Calculated properties

DFT-PBEsol gives orthorhombic SnCa2O4 (Pbam) (at a pressure of 3 GPa) a static εr of 12.
r²SCAN+D3(BJ) gives 3R delafossite CuYO2 (ε_[11-20] = +2%, uniaxial) a static εr of 10.
DFT-r2SCAN predicts that monoclinic Al2SrO4 (P2_1/m) has a static εr of 10.
DFT-r2SCAN predicts that tetragonal CuAcOTe (P4/nmm) ((001) biaxial strain, ε = +2%) has a static εr of 19.
As measured, KCN (Fm-3m) has a static permittivity of 6.15 (298 K, at 2 MHz). DFT-PBEsol predicts that antiferroelectric KCN has a static εr of 5.
DFT-r2SCAN predicts that rhombohedral ZnGaInO4 (R3m) has a static εr of 11.
DFT-PBEsol gives NaBiTe2 (R-3m) (remark: doubtful: it relaxed to a cell whose proportions differ from the given one's by over 8%) a static εr of 39.
DFT-PBEsol predicts that cubic PbZrBa2O6 (Fm-3m) (ε_[111] = -1%, uniaxial) has a static εr of 49.
Experimentally, unstrained TiO2 (rutile, P42/mnm) has a static permittivity of 100 (static). DFT-r2SCAN predicts that TiO2-II (Pbcn) (+5.4% shear strain between [001] and [100]) has a static εr of 73.
DFT-PBEsol gives tetragonal Al2SiS (I-42d) a static εr of 13.
DFT-PBEsol predicts that trigonal K3HCl2 (P-3m1) (ε_[11-20] = +0.75%, uniaxial) has a static εr of 6.
r²SCAN+D4 gives AlGa2PAs2 (I-4m2) a static εr of 12.
DFT-PBEsol predicts that monoclinic VLiF6 (C2/m) (ε_[001] = +1.2%, uniaxial) has a static εr of 8.
DFT-PBEsol gives rhombohedral BiRbSTe (R3m) a static εr of 31.
DFT-r2SCAN gives chalcopyrite AlAgTe2 ((110) biaxial strain, ε = +0.8%) a static εr of 10.
DFT-r2SCAN predicts that rhombohedral NbLi3S3Te (R3m) ((0001) biaxial strain, ε = -1%) has a static εr of 4.
DFT (LDA) gives CdSiN2 (I-42d) (-2.4% biaxial strain in the (001) plane) a static εr of 10.
DFT-r2SCAN predicts that rhombohedral NiSrF6 (R-3m) ((11-20) biaxial strain, ε = -4.5%) has a static εr of 9.
DFT-PBEsol gives MgLu2O4 (Fd-3m) a static εr of 14.
DFT-PBEsol predicts that orthorhombic Ba2GeO4 (Fddd) has a static εr of 11.
DFT-PBEsol gives orthorhombic Cu2MgSiSe4 (Pmn2_1) (ε_[010] = -1.2%, uniaxial) (remark: doubtful) a static εr of 10.
r²SCAN+D4 predicts that tetragonal ZnBeSe2 (P-4m2) has a static εr of 9.
r²SCAN+D3(BJ) predicts that monoclinic AlCsTe2 (C2/c) has a static εr of 8.
DFT-PBEsol gives tetragonal Hg2LiBSe4 (I-4) ((001) biaxial strain, ε = -3%) (remark: doubtful) a static εr of 16.
Measurements on Ta2Ca2O7 (monoclinic weberite polytype) find a static permittivity of 22.6 (ceramic, microwave frequency, corrected for porosity). DFT-PBEsol gives triclinic Ta2Ca2O7 (P-1) a static εr of 10.
In the lab, unstrained ZnO (wurtzite, P63mc) shows a static permittivity of 9. r²SCAN+D4 predicts that rock-salt ZnO (ε_[111] = -0.5%, uniaxial) has a static εr of 23.
DFT-PBEsol predicts that rhombohedral Ga2Al4SbAs5 (R3) (remark: doubtful) has a static εr of 13.
DFT-r2SCAN predicts that tetragonal MgAg2Sr2O2Se2 (I4/mmm) has a static εr of 17.
DFT-PBEsol gives tetragonal ordered Cd0.5Zn0.5Se (P-4m2) ((001) biaxial strain, ε = +2%) (remark: doubtful) a static εr of 12.
DFT-PBEsol gives monoclinic Mg3LiRbO4 (Cm) a static εr of 9.
DFT-r2SCAN gives monoclinic BiScO3 (Cc) a static εr of 36.
DFT-r2SCAN predicts that Cs3Rb2AuSb2 (R-3m) has a static εr of 12.